* monoclinic SrSiN2 [C2/c, #15]: r2SCAN shifted to the HSE06 gap threshold energy for direct absorption of 1 per micrometer 4.23 eV, calculated absorption onset energy minus bandgap 0.60 eV, threshold energy for direct absorption of 10 per micrometer 4.88 eV, optical absorption coefficient for vertical transitions at a wavelength of 589 nm 0.00 per μm, theoretical maximum power conversion efficiency of a 0.5 μm thick solar cell from direct absorption 0.1 %
* hexagonal Y(CO3)F (yttrium fluorocarbonate) [P-62m, #189]: r2SCAN shifted to the HSE06 gap threshold energy for direct absorption of 1 per micrometer 7.12 eV, calculated absorption onset energy minus bandgap 0.50 eV, threshold energy for direct absorption of 10 per micrometer 7.88 eV, optical absorption coefficient for vertical transitions at a wavelength of 589 nm 0.00 per μm, theoretical maximum power conversion efficiency of a 0.5 μm thick solar cell from direct absorption 0.0 %
* monoclinic SrGeP2O8 [C2/m, #12]: r2SCAN shifted to the HSE06 gap threshold energy for direct absorption of 1 per micrometer 7.09 eV, calculated absorption onset energy minus bandgap 0.63 eV, threshold energy for direct absorption of 10 per micrometer 7.65 eV, optical absorption coefficient for vertical transitions at a wavelength of 589 nm 0.00 per μm, theoretical maximum power conversion efficiency of a 0.5 μm thick solar cell from direct absorption 0.0 %
* rhombohedral Mg3RbCs2H9 [R-3m, #166]: r2SCAN shifted to the HSE06 gap threshold energy for direct absorption of 1 per micrometer 4.57 eV, calculated absorption onset energy minus bandgap 0.75 eV, threshold energy for direct absorption of 10 per micrometer 5.32 eV, optical absorption coefficient for vertical transitions at a wavelength of 589 nm 0.00 per μm, theoretical maximum power conversion efficiency of a 0.5 μm thick solar cell from direct absorption 0.0 %
* monoclinic Ag4LiNa3F8 [C2/m, #12]: r2SCAN shifted to the HSE06 gap threshold energy for direct absorption of 1 per micrometer 3.91 eV, calculated absorption onset energy minus bandgap 0.69 eV, threshold energy for direct absorption of 10 per micrometer 5.60 eV, optical absorption coefficient for vertical transitions at a wavelength of 589 nm 0.00 per μm, theoretical maximum power conversion efficiency of a 0.5 μm thick solar cell from direct absorption 0.4 %
* Mn2Fe3Sb(PO4)6 [R3]: r2SCAN+U shifted to the HSE06 gap threshold energy for direct absorption of 1 per micrometer 3.52 eV, calculated absorption onset energy minus bandgap 0.01 eV, threshold energy for direct absorption of 10 per micrometer 4.30 eV, optical absorption coefficient for vertical transitions at a wavelength of 589 nm 0.00 per μm, theoretical maximum power conversion efficiency of a 0.5 μm thick solar cell from direct absorption 1.1 %
* monoclinic MgV2O6 (magnesium metavanadate) [P21, #4]: r2SCAN shifted to the HSE06 gap threshold energy for direct absorption of 1 per micrometer 3.29 eV, calculated absorption onset energy minus bandgap 0.52 eV, threshold energy for direct absorption of 10 per micrometer 3.49 eV, optical absorption coefficient for vertical transitions at a wavelength of 589 nm 0.00 per μm, theoretical maximum power conversion efficiency of a 0.5 μm thick solar cell from direct absorption 2.8 %
* triclinic Li4Na2CsB7O14 [P-1, #2]: r2SCAN shifted to the HSE06 gap threshold energy for direct absorption of 1 per micrometer 7.09 eV, calculated absorption onset energy minus bandgap 0.51 eV, threshold energy for direct absorption of 10 per micrometer 8.44 eV, optical absorption coefficient for vertical transitions at a wavelength of 589 nm 0.00 per μm, theoretical maximum power conversion efficiency of a 0.5 μm thick solar cell from direct absorption 0.0 %
* rhombohedral LiK3Cs4Br8 [R-3m, #166]: r2SCAN+rVV10 shifted to the HSE06 gap threshold energy for direct absorption of 1 per micrometer 5.38 eV, calculated absorption onset energy minus bandgap 0.04 eV, threshold energy for direct absorption of 10 per micrometer 6.15 eV, optical absorption coefficient for vertical transitions at a wavelength of 589 nm 0.00 per μm, theoretical maximum power conversion efficiency of a 0.5 μm thick solar cell from direct absorption 0.0 %
* trigonal ordered PbI0.75Br1.25 [P3m1, #156]: r2SCAN+rVV10 shifted to the HSE06 gap threshold energy for direct absorption of 1 per micrometer 3.49 eV, calculated absorption onset energy minus bandgap 0.48 eV, threshold energy for direct absorption of 10 per micrometer 3.94 eV, optical absorption coefficient for vertical transitions at a wavelength of 589 nm 0.00 per μm, theoretical maximum power conversion efficiency of a 0.5 μm thick solar cell from direct absorption 1.7 %
* monoclinic C5H9Cl2N3 [P21/c, #14]: r2SCAN+rVV10 shifted to the HSE06 gap threshold energy for direct absorption of 1 per micrometer 4.19 eV, calculated absorption onset energy minus bandgap 0.04 eV, threshold energy for direct absorption of 10 per micrometer 4.32 eV, optical absorption coefficient for vertical transitions at a wavelength of 589 nm 0.00 per μm, theoretical maximum power conversion efficiency of a 0.5 μm thick solar cell from direct absorption 0.0 %
* orthorhombic Cu2Y2Sr2O7 [Ima2, #46]: r2SCAN shifted to the HSE06 gap threshold energy for direct absorption of 1 per micrometer 3.41 eV, calculated absorption onset energy minus bandgap 0.53 eV, threshold energy for direct absorption of 10 per micrometer 3.53 eV, optical absorption coefficient for vertical transitions at a wavelength of 589 nm 0.00 per μm, theoretical maximum power conversion efficiency of a 0.5 μm thick solar cell from direct absorption 1.3 %
* trigonal CaKAsI6 [P312, #149]: r2SCAN+rVV10 shifted to the HSE06 gap threshold energy for direct absorption of 1 per micrometer 3.23 eV, calculated absorption onset energy minus bandgap 0.02 eV, threshold energy for direct absorption of 10 per micrometer 3.32 eV, optical absorption coefficient for vertical transitions at a wavelength of 589 nm 0.00 per μm, theoretical maximum power conversion efficiency of a 0.5 μm thick solar cell from direct absorption 2.6 %
* tetragonal SrZrO3 (strontium zirconate) [P4mm, #99]: r2SCAN shifted to the HSE06 gap threshold energy for direct absorption of 1 per micrometer 5.47 eV, calculated absorption onset energy minus bandgap 0.56 eV, threshold energy for direct absorption of 10 per micrometer 6.02 eV, optical absorption coefficient for vertical transitions at a wavelength of 589 nm 0.00 per μm, theoretical maximum power conversion efficiency of a 0.5 μm thick solar cell from direct absorption 0.0 %
* monoclinic PaTl2I4Br2 [C2/m, #12]: r2SCAN+rVV10 shifted to the HSE06 gap threshold energy for direct absorption of 1 per micrometer 4.06 eV, calculated absorption onset energy minus bandgap 1.15 eV, threshold energy for direct absorption of 10 per micrometer 5.17 eV, optical absorption coefficient for vertical transitions at a wavelength of 589 nm 0.00 per μm, theoretical maximum power conversion efficiency of a 0.5 μm thick solar cell from direct absorption 0.9 %
* tetragonal Ni3Rb4F10 [I4/mmm, #139]: r2SCAN+U shifted to the HSE06 gap threshold energy for direct absorption of 1 per micrometer 6.43 eV, calculated absorption onset energy minus bandgap 0.32 eV, threshold energy for direct absorption of 10 per micrometer 6.53 eV, optical absorption coefficient for vertical transitions at a wavelength of 589 nm 0.00 per μm, theoretical maximum power conversion efficiency of a 0.5 μm thick solar cell from direct absorption 0.0 %
* rhombohedral YTlCl6 [R-3, #148]: r2SCAN+rVV10 shifted to the HSE06 gap threshold energy for direct absorption of 1 per micrometer 3.40 eV, calculated absorption onset energy minus bandgap 0.14 eV, threshold energy for direct absorption of 10 per micrometer 3.57 eV, optical absorption coefficient for vertical transitions at a wavelength of 589 nm 0.00 per μm, theoretical maximum power conversion efficiency of a 0.5 μm thick solar cell from direct absorption 1.7 %
* monoclinic CdAgCl3 [C2/m, #12]: r2SCAN+rVV10 shifted to the HSE06 gap threshold energy for direct absorption of 1 per micrometer 3.68 eV, calculated absorption onset energy minus bandgap 0.25 eV, threshold energy for direct absorption of 10 per micrometer 5.23 eV, optical absorption coefficient for vertical transitions at a wavelength of 589 nm 0.00 per μm, theoretical maximum power conversion efficiency of a 0.5 μm thick solar cell from direct absorption 0.7 %
* Ca2NBr [R-3m]: r2SCAN shifted to the HSE06 gap threshold energy for direct absorption of 1 per micrometer 3.57 eV, calculated absorption onset energy minus bandgap 0.02 eV, threshold energy for direct absorption of 10 per micrometer 4.02 eV, optical absorption coefficient for vertical transitions at a wavelength of 589 nm 0.00 per μm, theoretical maximum power conversion efficiency of a 0.5 μm thick solar cell from direct absorption 1.0 %
* trigonal CrNaCs2H6 [P-3m1, #164]: r2SCAN shifted to the HSE06 gap threshold energy for direct absorption of 1 per micrometer 5.31 eV, calculated absorption onset energy minus bandgap 0.49 eV, threshold energy for direct absorption of 10 per micrometer 5.87 eV, optical absorption coefficient for vertical transitions at a wavelength of 589 nm 0.00 per μm, theoretical maximum power conversion efficiency of a 0.5 μm thick solar cell from direct absorption 0.0 %
* rhombohedral MgHfO3 (magnesium hafnate) [R-3, #148]: r2SCAN shifted to the HSE06 gap threshold energy for direct absorption of 1 per micrometer 6.79 eV, calculated absorption onset energy minus bandgap 0.03 eV, threshold energy for direct absorption of 10 per micrometer 6.96 eV, optical absorption coefficient for vertical transitions at a wavelength of 589 nm 0.00 per μm, theoretical maximum power conversion efficiency of a 0.5 μm thick solar cell from direct absorption 0.0 %
* monoclinic UTl2Br2Cl4 [C2/m, #12]: r2SCAN+U shifted to the HSE06 gap threshold energy for direct absorption of 1 per micrometer 4.17 eV, calculated absorption onset energy minus bandgap 1.05 eV, threshold energy for direct absorption of 10 per micrometer 5.35 eV, optical absorption coefficient for vertical transitions at a wavelength of 589 nm 0.00 per μm, theoretical maximum power conversion efficiency of a 0.5 μm thick solar cell from direct absorption 0.4 %
* Sr2Zn(OH)6 [P21/c]: r2SCAN shifted to the HSE06 gap threshold energy for direct absorption of 1 per micrometer 6.31 eV, calculated absorption onset energy minus bandgap 0.85 eV, threshold energy for direct absorption of 10 per micrometer 6.94 eV, optical absorption coefficient for vertical transitions at a wavelength of 589 nm 0.00 per μm, theoretical maximum power conversion efficiency of a 0.5 μm thick solar cell from direct absorption 0.0 %
* K3Ho3US8 [R-3m]: r2SCAN+rVV10 shifted to the HSE06 gap (remark: 4f levels left out) threshold energy for direct absorption of 1 per micrometer 2.82 eV, calculated absorption onset energy minus bandgap 0.03 eV, threshold energy for direct absorption of 10 per micrometer 4.66 eV, optical absorption coefficient for vertical transitions at a wavelength of 589 nm 0.00 per μm, theoretical maximum power conversion efficiency of a 0.5 μm thick solar cell from direct absorption 4.4 %
* tetragonal CeTl2KOF5 [I4mm, #107]: r2SCAN shifted to the HSE06 gap threshold energy for direct absorption of 1 per micrometer 4.90 eV, calculated absorption onset energy minus bandgap 0.43 eV, threshold energy for direct absorption of 10 per micrometer 5.55 eV, optical absorption coefficient for vertical transitions at a wavelength of 589 nm 0.00 per μm, theoretical maximum power conversion efficiency of a 0.5 μm thick solar cell from direct absorption 0.0 %
* monoclinic ordered Ba0.2Ca0.8Se [C2/m, #12]: r2SCAN+rVV10 shifted to the HSE06 gap threshold energy for direct absorption of 1 per micrometer 3.52 eV, calculated absorption onset energy minus bandgap 0.67 eV, threshold energy for direct absorption of 10 per micrometer 3.75 eV, optical absorption coefficient for vertical transitions at a wavelength of 589 nm 0.00 per μm, theoretical maximum power conversion efficiency of a 0.5 μm thick solar cell from direct absorption 1.0 %
* rhombohedral Na3FeS3O12 [R-3, #148]: r2SCAN+U shifted to the HSE06 gap threshold energy for direct absorption of 1 per micrometer 3.77 eV, calculated absorption onset energy minus bandgap 0.25 eV, threshold energy for direct absorption of 10 per micrometer 4.06 eV, optical absorption coefficient for vertical transitions at a wavelength of 589 nm 0.00 per μm, theoretical maximum power conversion efficiency of a 0.5 μm thick solar cell from direct absorption 0.4 %
* triclinic NbGdSrBaO6 [P-1, #2]: r2SCAN shifted to the HSE06 gap threshold energy for direct absorption of 1 per micrometer 4.76 eV, calculated absorption onset energy minus bandgap 0.14 eV, threshold energy for direct absorption of 10 per micrometer 5.29 eV, optical absorption coefficient for vertical transitions at a wavelength of 589 nm 0.00 per μm, theoretical maximum power conversion efficiency of a 0.5 μm thick solar cell from direct absorption 0.0 %
* NaZnInCl4 [P21/m]: r2SCAN+rVV10 shifted to the HSE06 gap threshold energy for direct absorption of 1 per micrometer 4.66 eV, calculated absorption onset energy minus bandgap 0.26 eV, threshold energy for direct absorption of 10 per micrometer 4.74 eV, optical absorption coefficient for vertical transitions at a wavelength of 589 nm 0.00 per μm, theoretical maximum power conversion efficiency of a 0.5 μm thick solar cell from direct absorption 0.0 %
* scheelite-type sodium periodate [I41/a, #88]: r2SCAN shifted to the HSE06 gap threshold energy for direct absorption of 1 per micrometer 3.96 eV, calculated absorption onset energy minus bandgap 0.05 eV, threshold energy for direct absorption of 10 per micrometer 4.57 eV, optical absorption coefficient for vertical transitions at a wavelength of 589 nm 0.00 per μm, theoretical maximum power conversion efficiency of a 0.5 μm thick solar cell from direct absorption 0.0 %
* Ca2MgI6 [P-31m]: r2SCAN shifted to the HSE06 gap + SOC threshold energy for direct absorption of 1 per micrometer 4.32 eV, calculated absorption onset energy minus bandgap 0.26 eV, threshold energy for direct absorption of 10 per micrometer 4.98 eV, optical absorption coefficient for vertical transitions at a wavelength of 589 nm 0.00 per μm, theoretical maximum power conversion efficiency of a 0.5 μm thick solar cell from direct absorption 0.0 %
* rhombohedral InScLi2Cl6 [R-3, #148]: r2SCAN+rVV10 shifted to the HSE06 gap threshold energy for direct absorption of 1 per micrometer 4.23 eV, calculated absorption onset energy minus bandgap 0.30 eV, threshold energy for direct absorption of 10 per micrometer 4.30 eV, optical absorption coefficient for vertical transitions at a wavelength of 589 nm 0.00 per μm, theoretical maximum power conversion efficiency of a 0.5 μm thick solar cell from direct absorption 0.0 %